Simulation summary

rutile titania [#136], F-for-O substitution, charge 0, spin 1/2, about Cs symmetry, nucleus: Ti with 6 O at 1.88 to 2.01 Å, 2.84 Å from the atom with the most spin
functional: PBEsol on HSE06 geometries
remark: hardly checked against measurements for such a metal; the orbital term is left out, and may be large
titanium-47 axial hyperfine parameter b, defined by A∥ = a + 2b: -2.27 MHz